DFT results

formula & functional & remark & result \\
\hline
amorphous Nb47Bi24La15Zn14 oxide & r²SCAN+rVV10 & a learned potential made the glass; this method failed its lab check; its conductivities tend to be low & 600 K thermal conductivity by the Allen-Feldman (AF) method 0.796 W/(m K) \\
amorphous Si75La25 oxynitride with 67% N & r²SCAN+rVV10 & a learned potential made the glass; this method failed its lab check; its conductivities tend to be low & 100 K thermal conductivity by the Allen-Feldman (AF) method 0.340 W/(m K); 150 K thermal conductivity by the Allen-Feldman (AF) method 0.515 W/(m K); 200 K thermal conductivity by the Allen-Feldman (AF) method 0.650 W/(m K); 250 K thermal conductivity by the Allen-Feldman (AF) method 0.751 W/(m K); 400 K thermal conductivity by the Allen-Feldman (AF) method 0.930 W/(m K); 500 K thermal conductivity by the Allen-Feldman (AF) method 0.992 W/(m K) \\
amorphous Hf$_{0.52}$Si$_{0.28}$La$_{0.14}$Ti$_{0.06}$O$_{1.93}$ & r²SCAN+rVV10 & a learned potential made the glass; this method failed its lab check; its conductivities tend to be low & 600 K thermal conductivity by the Allen-Feldman (AF) method 0.813 W/(m K) \\
amorphous silicon aluminum calcium oxynitride (Si$_{0.6}$Al$_{0.23}$Ca$_{0.17}$O$_{0.543}$N$_{0.781}$) & r²SCAN+rVV10 & a learned potential made the glass; this method failed its lab check; its conductivities tend to be low & 100 K thermal conductivity by the Allen-Feldman (AF) method 0.454 W/(m K); 150 K thermal conductivity by the Allen-Feldman (AF) method 0.697 W/(m K); 200 K thermal conductivity by the Allen-Feldman (AF) method 0.878 W/(m K); 250 K thermal conductivity by the Allen-Feldman (AF) method 1.01 W/(m K); 400 K thermal conductivity by the Allen-Feldman (AF) method 1.24 W/(m K); 500 K thermal conductivity by the Allen-Feldman (AF) method 1.32 W/(m K) \\
amorphous Te-Sb (20 at.% Sb, balance Te) & r²SCAN+rVV10 & a learned potential made the glass; this method failed its lab check; its conductivities tend to be low & 100 K thermal conductivity by the Allen-Feldman (AF) method 0.153 W/(m K); 150 K thermal conductivity by the Allen-Feldman (AF) method 0.158 W/(m K); 200 K thermal conductivity by the Allen-Feldman (AF) method 0.161 W/(m K); 250 K thermal conductivity by the Allen-Feldman (AF) method 0.162 W/(m K); 400 K thermal conductivity by the Allen-Feldman (AF) method 0.163 W/(m K); 500 K thermal conductivity by the Allen-Feldman (AF) method 0.163 W/(m K) \\
amorphous Sn48In30Ga22 oxide & r²SCAN+rVV10 & a learned potential made the glass; this method failed its lab check; its conductivities tend to be low & 100 K thermal conductivity by the Allen-Feldman (AF) method 0.443 W/(m K); 150 K thermal conductivity by the Allen-Feldman (AF) method 0.587 W/(m K); 200 K thermal conductivity by the Allen-Feldman (AF) method 0.686 W/(m K); 250 K thermal conductivity by the Allen-Feldman (AF) method 0.755 W/(m K); 400 K thermal conductivity by the Allen-Feldman (AF) method 0.862 W/(m K); 500 K thermal conductivity by the Allen-Feldman (AF) method 0.895 W/(m K) \\
amorphous hafnium oxynitride (HfO$_{0.819}$N$_{0.787}$) & r²SCAN+rVV10 & a learned potential made the glass; this method failed its lab check; its conductivities tend to be low & 100 K thermal conductivity by the Allen-Feldman (AF) method 0.425 W/(m K); 150 K thermal conductivity by the Allen-Feldman (AF) method 0.571 W/(m K); 200 K thermal conductivity by the Allen-Feldman (AF) method 0.686 W/(m K); 250 K thermal conductivity by the Allen-Feldman (AF) method 0.772 W/(m K); 400 K thermal conductivity by the Allen-Feldman (AF) method 0.914 W/(m K); 500 K thermal conductivity by the Allen-Feldman (AF) method 0.959 W/(m K) \\
amorphous Se-Ge-Sb-Te (22.2 at.% Ge, 22.2 at.% Sb and 11.1 at.% Te, balance Se) & r²SCAN+rVV10 & a learned potential made the glass; this method failed its lab check; its conductivities tend to be low & 600 K thermal conductivity by the Allen-Feldman (AF) method 0.146 W/(m K) \\
amorphous Si$_{0.57}$Al$_{0.43}$O$_{1.78}$ & r²SCAN+rVV10 & a learned potential made the glass; this method failed its lab check; its conductivities tend to be low & 600 K thermal conductivity by the Allen-Feldman (AF) method 1.20 W/(m K) \\
amorphous Sb23Ge14Se63 & r²SCAN+rVV10 & a learned potential made the glass; this method failed its lab check; its conductivities tend to be low & 100 K thermal conductivity by the Allen-Feldman (AF) method 0.132 W/(m K); 150 K thermal conductivity by the Allen-Feldman (AF) method 0.140 W/(m K); 200 K thermal conductivity by the Allen-Feldman (AF) method 0.144 W/(m K); 250 K thermal conductivity by the Allen-Feldman (AF) method 0.145 W/(m K); 400 K thermal conductivity by the Allen-Feldman (AF) method 0.147 W/(m K); 500 K thermal conductivity by the Allen-Feldman (AF) method 0.148 W/(m K) \\
amorphous In$_{0.54}$Sn$_{0.24}$Zn$_{0.14}$Si$_{0.08}$O$_{1.59}$ & r²SCAN+rVV10 & a learned potential made the glass; this method failed its lab check; its conductivities tend to be low & 600 K thermal conductivity by the Allen-Feldman (AF) method 0.823 W/(m K) \\
amorphous Hf$_{0.35}$Al$_{0.31}$Si$_{0.26}$Zr$_{0.08}$O$_{1.85}$ & r²SCAN+rVV10 & a learned potential made the glass; this method failed its lab check; its conductivities tend to be low & 100 K thermal conductivity by the Allen-Feldman (AF) method 0.351 W/(m K); 150 K thermal conductivity by the Allen-Feldman (AF) method 0.502 W/(m K); 200 K thermal conductivity by the Allen-Feldman (AF) method 0.616 W/(m K); 250 K thermal conductivity by the Allen-Feldman (AF) method 0.702 W/(m K); 400 K thermal conductivity by the Allen-Feldman (AF) method 0.849 W/(m K); 500 K thermal conductivity by the Allen-Feldman (AF) method 0.899 W/(m K) \\
amorphous ZnSnInO$_x$ (Zn:Sn:In = 38:33:29) & r²SCAN+rVV10 & a learned potential made the glass; this method failed its lab check; its conductivities tend to be low & 100 K thermal conductivity by the Allen-Feldman (AF) method 0.453 W/(m K); 150 K thermal conductivity by the Allen-Feldman (AF) method 0.593 W/(m K); 200 K thermal conductivity by the Allen-Feldman (AF) method 0.690 W/(m K); 250 K thermal conductivity by the Allen-Feldman (AF) method 0.757 W/(m K); 400 K thermal conductivity by the Allen-Feldman (AF) method 0.858 W/(m K); 500 K thermal conductivity by the Allen-Feldman (AF) method 0.887 W/(m K) \\
amorphous hafnium zirconium magnesium oxynitride (Hf$_{0.8}$Zr$_{0.11}$Mg$_{0.09}$O$_{1.057}$N$_{0.569}$) & r²SCAN+rVV10 & a learned potential made the glass; this method failed its lab check; its conductivities tend to be low & 600 K thermal conductivity by the Allen-Feldman (AF) method 0.967 W/(m K) \\
amorphous InGaSnO$_x$ (In:Ga:Sn = 46:37:17) & r²SCAN+rVV10 & a learned potential made the glass; this method failed its lab check; its conductivities tend to be low & 600 K thermal conductivity by the Allen-Feldman (AF) method 0.883 W/(m K) \\
amorphous Sn69Ga31 oxide & r²SCAN+rVV10 & a learned potential made the glass; this method failed its lab check; its conductivities tend to be low & 100 K thermal conductivity by the Allen-Feldman (AF) method 0.447 W/(m K); 150 K thermal conductivity by the Allen-Feldman (AF) method 0.602 W/(m K); 200 K thermal conductivity by the Allen-Feldman (AF) method 0.710 W/(m K); 250 K thermal conductivity by the Allen-Feldman (AF) method 0.787 W/(m K); 400 K thermal conductivity by the Allen-Feldman (AF) method 0.908 W/(m K); 500 K thermal conductivity by the Allen-Feldman (AF) method 0.945 W/(m K) \\
amorphous silicon yttrium lanthanum oxynitride (Si$_{0.71}$Y$_{0.2}$La$_{0.09}$O$_{1.087}$N$_{0.512}$) & r²SCAN+rVV10 & a learned potential made the glass; this method failed its lab check; its conductivities tend to be low & 600 K thermal conductivity by the Allen-Feldman (AF) method 0.956 W/(m K) \\
amorphous Te$_{0.37}$S$_{0.27}$Se$_{0.23}$Sb$_{0.13}$ & r²SCAN+rVV10 & a learned potential made the glass; this method failed its lab check; its conductivities tend to be low & 600 K thermal conductivity by the Allen-Feldman (AF) method 0.145 W/(m K) \\
amorphous Ta58Y31Hf11 oxide & r²SCAN+rVV10 & a learned potential made the glass; this method failed its lab check; its conductivities tend to be low & 600 K thermal conductivity by the Allen-Feldman (AF) method 0.921 W/(m K) \\
amorphous As38Ge27Se35 & r²SCAN+rVV10 & a learned potential made the glass; this method failed its lab check; its conductivities tend to be low & 100 K thermal conductivity by the Allen-Feldman (AF) method 0.148 W/(m K); 150 K thermal conductivity by the Allen-Feldman (AF) method 0.159 W/(m K); 200 K thermal conductivity by the Allen-Feldman (AF) method 0.163 W/(m K); 250 K thermal conductivity by the Allen-Feldman (AF) method 0.166 W/(m K); 400 K thermal conductivity by the Allen-Feldman (AF) method 0.168 W/(m K); 500 K thermal conductivity by the Allen-Feldman (AF) method 0.169 W/(m K) \\
amorphous Ge60Bi34Si6 oxide & r²SCAN+rVV10 & a learned potential made the glass; this method failed its lab check; its conductivities tend to be low & 100 K thermal conductivity by the Allen-Feldman (AF) method 0.294 W/(m K); 150 K thermal conductivity by the Allen-Feldman (AF) method 0.375 W/(m K); 200 K thermal conductivity by the Allen-Feldman (AF) method 0.428 W/(m K); 250 K thermal conductivity by the Allen-Feldman (AF) method 0.465 W/(m K); 400 K thermal conductivity by the Allen-Feldman (AF) method 0.526 W/(m K); 500 K thermal conductivity by the Allen-Feldman (AF) method 0.546 W/(m K) \\
amorphous Ta$_{0.62}$La$_{0.38}$O$_{2.12}$ & r²SCAN+rVV10 & a learned potential made the glass; this method failed its lab check; its conductivities tend to be low & 600 K thermal conductivity by the Allen-Feldman (AF) method 0.792 W/(m K) \\
amorphous Zn$_{0.64}$In$_{0.22}$Zr$_{0.14}$O$_{1.25}$ & r²SCAN+rVV10 & a learned potential made the glass; this method failed its lab check; its conductivities tend to be low & 100 K thermal conductivity by the Allen-Feldman (AF) method 0.486 W/(m K); 150 K thermal conductivity by the Allen-Feldman (AF) method 0.636 W/(m K); 200 K thermal conductivity by the Allen-Feldman (AF) method 0.736 W/(m K); 250 K thermal conductivity by the Allen-Feldman (AF) method 0.804 W/(m K); 400 K thermal conductivity by the Allen-Feldman (AF) method 0.905 W/(m K); 500 K thermal conductivity by the Allen-Feldman (AF) method 0.934 W/(m K) \\
amorphous Ge27Te36Se27S10 & r²SCAN+rVV10 & a learned potential made the glass; this method failed its lab check; its conductivities tend to be low & 600 K thermal conductivity by the Allen-Feldman (AF) method 0.136 W/(m K) \\
amorphous Si-C (14 at.% C, balance Si, ρ = 2.431 g/cm³) & r²SCAN+rVV10 & a learned potential made the glass; this method failed its lab check; its conductivities tend to be low & 600 K thermal conductivity by the Allen-Feldman (AF) method 0.790 W/(m K) \\
amorphous Zr$_{0.36}$Hf$_{0.26}$La$_{0.26}$Mg$_{0.12}$O$_{1.75}$ & r²SCAN+rVV10 & a learned potential made the glass; this method failed its lab check; its conductivities tend to be low & 600 K thermal conductivity by the Allen-Feldman (AF) method 0.964 W/(m K) \\
amorphous Se$_{0.31}$Ge$_{0.28}$As$_{0.26}$Sb$_{0.15}$ & r²SCAN+rVV10 & a learned potential made the glass; this method failed its lab check; its conductivities tend to be low & 100 K thermal conductivity by the Allen-Feldman (AF) method 0.161 W/(m K); 150 K thermal conductivity by the Allen-Feldman (AF) method 0.171 W/(m K); 200 K thermal conductivity by the Allen-Feldman (AF) method 0.175 W/(m K); 250 K thermal conductivity by the Allen-Feldman (AF) method 0.177 W/(m K); 400 K thermal conductivity by the Allen-Feldman (AF) method 0.180 W/(m K); 500 K thermal conductivity by the Allen-Feldman (AF) method 0.180 W/(m K) \\
amorphous Si76Al24 oxynitride with 16% N & r²SCAN+rVV10 & a learned potential made the glass; this method failed its lab check; its conductivities tend to be low & 100 K thermal conductivity by the Allen-Feldman (AF) method 0.452 W/(m K); 150 K thermal conductivity by the Allen-Feldman (AF) method 0.665 W/(m K); 200 K thermal conductivity by the Allen-Feldman (AF) method 0.821 W/(m K); 250 K thermal conductivity by the Allen-Feldman (AF) method 0.935 W/(m K); 400 K thermal conductivity by the Allen-Feldman (AF) method 1.14 W/(m K); 500 K thermal conductivity by the Allen-Feldman (AF) method 1.21 W/(m K) \\
amorphous hafnium lutetium silicon oxynitride (Hf$_{0.85}$Lu$_{0.09}$Si$_{0.06}$O$_{0.782}$N$_{0.782}$) & r²SCAN+rVV10 & a learned potential made the glass; this method failed its lab check; its conductivities tend to be low & 100 K thermal conductivity by the Allen-Feldman (AF) method 0.391 W/(m K); 150 K thermal conductivity by the Allen-Feldman (AF) method 0.523 W/(m K); 200 K thermal conductivity by the Allen-Feldman (AF) method 0.627 W/(m K); 250 K thermal conductivity by the Allen-Feldman (AF) method 0.705 W/(m K); 400 K thermal conductivity by the Allen-Feldman (AF) method 0.834 W/(m K); 500 K thermal conductivity by the Allen-Feldman (AF) method 0.875 W/(m K) \\
amorphous Al$_{0.65}$Ti$_{0.19}$Hf$_{0.16}$O$_{1.68}$ & r²SCAN+rVV10 & a learned potential made the glass; this method failed its lab check; its conductivities tend to be low & 100 K thermal conductivity by the Allen-Feldman (AF) method 0.429 W/(m K); 150 K thermal conductivity by the Allen-Feldman (AF) method 0.682 W/(m K); 200 K thermal conductivity by the Allen-Feldman (AF) method 0.884 W/(m K); 250 K thermal conductivity by the Allen-Feldman (AF) method 1.04 W/(m K); 400 K thermal conductivity by the Allen-Feldman (AF) method 1.29 W/(m K); 500 K thermal conductivity by the Allen-Feldman (AF) method 1.38 W/(m K) \\
amorphous Te$_{0.53}$Sb$_{0.33}$Ge$_{0.14}$ & r²SCAN+rVV10 & a learned potential made the glass; this method failed its lab check; its conductivities tend to be low & 100 K thermal conductivity by the Allen-Feldman (AF) method 0.151 W/(m K); 150 K thermal conductivity by the Allen-Feldman (AF) method 0.158 W/(m K); 200 K thermal conductivity by the Allen-Feldman (AF) method 0.160 W/(m K); 250 K thermal conductivity by the Allen-Feldman (AF) method 0.161 W/(m K); 400 K thermal conductivity by the Allen-Feldman (AF) method 0.163 W/(m K); 500 K thermal conductivity by the Allen-Feldman (AF) method 0.163 W/(m K) \\
amorphous Sn$_{0.68}$Zn$_{0.23}$Hf$_{0.09}$O$_{1.77}$ & r²SCAN+rVV10 & a learned potential made the glass; this method failed its lab check; its conductivities tend to be low & 100 K thermal conductivity by the Allen-Feldman (AF) method 0.423 W/(m K); 150 K thermal conductivity by the Allen-Feldman (AF) method 0.568 W/(m K); 200 K thermal conductivity by the Allen-Feldman (AF) method 0.670 W/(m K); 250 K thermal conductivity by the Allen-Feldman (AF) method 0.743 W/(m K); 400 K thermal conductivity by the Allen-Feldman (AF) method 0.858 W/(m K); 500 K thermal conductivity by the Allen-Feldman (AF) method 0.893 W/(m K) \\